Computed values

a Si dangling bond (backed by three O) near the interface of SiO2 on Si0.75Ge0.25(110) strained to Si, 4.3 Å into the amorphous SiO2 from interface 2, total charge 0, reaction: Si• + NH3 → Si-NH2 + H by r2SCAN + harmonic transition-state theory (remark: one path at one site in one model; the bonds that change differ from those named; an end point may not be fully relaxed; the products have a lower arrangement; only H's modes are counted; no tunnelling; not checked against measurements) → kinetic isotope effect on the reverse rate constant, kH/kD, at 125 °C 1.2, kinetic isotope effect on the reverse rate constant, kH/kD, at 400 °C 1.3
non-crystalline In–Ga–Zn oxide with [In]:[Ga]:[Zn] = 3:1:1, O atom (bonded to 2 In and 1 Ga; 3.20 Å from the defect) at interstitial H (charge -1; as H on metal; nearest metals In at 1.8 Å, Ga at 1.9 Å, In at 2.8 Å, In at 3.0 Å and In at 3.2 Å) by DFT (r2SCAN) (remark: such values missed their lab check; a learned potential made the glass; usually not the lowest form at this charge) → ¹⁷O C_Q 4.05 MHz, asymmetry parameter η of the electric field gradient tensor 0.51
the gas-phase reaction YI3 + H2O → YI2(OH) + HI by CCSD(T)//PBE0-D3(BJ) (remark: not checked against measurements) → 298 K reaction enthalpy 27.6 kJ mol⁻¹
Al3Ti in I4/mmm, (100) slab, axes: 3.8 × 3.8 × 8.6 Å by RPBE//rev-vdW-DF2 (remark: not checked against measurements) → specific surface energy 1.67 J/m^2
a-HfO2 with a surface OH coverage of 6.7 per nm², reaction [C4H9O3P]H* + Hf(NEtMe)4 → [C4H9O3P]Hf(NEtMe)3* + HNEtMe (Hf(NEtMe)4 = tetrakis(ethylmethylamido)hafnium) at a full inhibitor layer of butylphosphonic acid (bound by BuPO3H2 + OH* → PC4H10O3* + H2O; 3.3 per nm²), less one molecule per cell,, 1.19 nm² cell by ωB97M-V//r2SCAN+rVV10 (remark: not checked against measurements; an unconfirmed saddle; one patch of a glass that a learned potential made) → transition-state energy referenced to the reactants at infinite separation -0.80 eV, activation barrier from the adsorbed state 0.63 eV
SiBrI3_ads → SiI3_ads + Br_ads on silicon-terminated TaSi2(10-12) by r2SCAN+rVV10//rev-vdW-DF2 (remark: the same calculation in rev-vdW-DF2 missed its lab check; further bonds break past the saddle) → ETS − EIS, with the adsorbed reactant as initial state 0.18 eV, transition-state energy relative to the gas-phase reactant -0.54 eV
the reaction CH3N* → CH3* + N* on W(110) by rev-vdW-DF2 → breaking C-N bond distance at the TS 2.04 Å, absolute value of the transition-state imaginary frequency, frozen slab 628 1/cm, net QTAIM charge on the adsorbate in the transition state -1.19 e, ΔZPE‡ (forward) -0.12 eV
low-cristobalite SiO2 (101) facet terminated by single silanols at 4.9/nm², N atom (in C9H17HfN2O3; bonded to 2 C and Hf; accepting an H bond from O; one of 2 alike) of the adsorbed product of the step O-Hf(C5H5)(NMe2)2* + O3 → O-Hf(C5H5)(NMe2)(NMeCH2-OOOH)* (earlier: HfCp(NMe2)3 binds at O-H and loses NMe2 as HNMe2), coverage 0.61 per nm² by HSE06 ΔSCF on r2SCAN+rVV10 geometries (remark: its lab check passed, but had no case like this; the product may have lower forms) → N 1s BE (vs. E_vac of the adsorbate-free surface, one-point calibration to experiment) 403.72 eV
am-InGaZnO4, O atom (bonded to 1 In and 2 Ga; to 1 In, 2 Ga and 1 Zn without the defect; 2.49 Å from the defect) at an O vacancy holding one H (charge +1; as H on metal; the missing O was bonded to 2 In, 1 Ga and 1 Zn; nearest metals Ga at 1.7 Å, In at 2.4 Å, Zn at 2.6 Å, In at 2.8 Å and Zn at 3.2 Å) by LAK on r2SCAN geometries (remark: such values missed their lab check; a learned potential made the glass) → ¹⁷O C_Q 4.90 MHz
AlN in P63mc, shear displacement of 1/3[-12-10] across the (10-10) slip plane, between atomic planes 1.79 Å apart, with 2×10²⁰ free holes per cm³ by DFT (r2SCAN) (remark: not checked against measurements) → unstable SFE with out-of-plane relaxation only 2757 mJ/m², fraction of the full slip at which the generalized stacking fault energy peaks, relaxed only along the normal 0.5, τ_max (relaxed only along the normal) 28.39 GPa
bare Si(111), with adatoms and rest atoms (2×2), Cl atom (in Cl3Hf; bonded to Hf; one of 3 alike) of reacted HfCl4 (split into Cl3Hf (on Si) and Cl (on Si)), coverage 0.65 per nm² by HSE06 ΔSCF on r2SCAN+rVV10 geometries (remark: not checked against measurements; the real surface's full reconstruction is left out; other products may be lower) → ΔBE(Cl 2p3/2) vs. Cl bonded to Hf in HfCl4(g) -2.83 eV
transition state for the oxidative addition reaction CuCl + H2 → CuH2Cl in the gas phase, triplet path by ωB97X-D3(BJ) → breaking H–H bond length 1.30 Å, Mayer bond order of the breaking H-H bond 0.12, Cu-H distance (shorter forming bond) 1.53 Å, Cu-H Mayer bond order (shorter forming bond) 0.82, Cu-H distance (longer forming bond) 1.93 Å, Cu-H Mayer bond order (longer forming bond) 0.31